Within r2SCAN, C2CaO4 [#53] is found to have an elastic tensor component C11 of 95.5 GPa, an elastic tensor component C12 of 17.3 GPa, an elastic tensor component C13 of 23.5 GPa, an elastic tensor component C22 of 98.4 GPa, an elastic tensor component C23 of 42.4 GPa and an elastic tensor component C33 of 112 GPa.

Y3AlN2 [P63/mmc] was studied in r2SCAN, where its average Bader charge of Y equals 1.76 e, its average Bader charge of Al equals -1.26 e and its average Bader charge of N equals -2.00 e.

Within r2SCAN, HfNb3 [#63] is found to have a mean atoms-in-molecules (AIM) basin volume for Hf of 17.2 Å3 and a mean atoms-in-molecules (AIM) basin volume for Nb of 19.6 Å3.

HfLa2Mg [#123] was studied in r2SCAN, where its ε2 at 0.5 eV excluding the intraband (Drude) term equals 80, its ε2 at 0.75 eV excluding the intraband (Drude) term equals 57, its ε2 at 1 eV excluding the intraband (Drude) term equals 47, its ε2 at 1.25 eV excluding the intraband (Drude) term equals 36, its ε2 at 1.5 eV excluding the intraband (Drude) term equals 33 and its ε2 at 2 eV excluding the intraband (Drude) term equals 21.